Calculated properties

[HSE06] ZnAu2Ba2 in C2/m, -1.6% isotropic strain within the (001) plane: computed band-gap energy = 0.00 eV